DFT results

PBEsol ΔSCF on r2SCAN+rVV10 geometries gives a C atom (bonded to O and Ru; one of 2 alike) of intact adsorbed RuCpEt(CO)2 on monoclinic HfO2(-111) hydroxylated to 2.3 bridged and 2.3 terminal OH groups/nm² (surface coverage 0.76 nm⁻²) (remark: not checked against measurements) a core-level C 1s binding-energy shift (relative to C bonded to O and Ru in gaseous RuCpEt(CO)2) of -0.09 eV. RPBE ΔSCF on r2SCAN+rVV10 geometries predicts that a C atom (in C11H10Co2O5; bonded to O and Co, and to 3 Mo of the surface; one of 4 alike) of the adsorbed product of the step CCTBA → CO* + C11H10Co2O5* (CCTBA dissociates at its Co-C bond) on clean Mo(110) (surface coverage 0.89 nm⁻²) (remark: not checked against measurements; the product may have lower forms) has a core-level C 1s binding-energy shift (relative to C bonded to O and Co in gaseous CCTBA, a mean over 6 such atoms, after adding the adsorbate-free surface's work function) of -3.76 eV.